First-principles data

Formula	Case	Functional	Remark	F-C bond distance [Å]
fluorinated bixbyite Y2O3(111), with 3.1 bridging F per nm²	F atom (in C5HF6O2; bonded to C; 3.2 Å above the adsorbate-free surface's top heavy atom; one of 3 alike) of reacted hexafluoroacetylacetone (enol) (split into C5HF6O2 (on Y) and H (on O)), coverage 0.52 per nm²	r2SCAN+rVV10	other products may be lower	1.33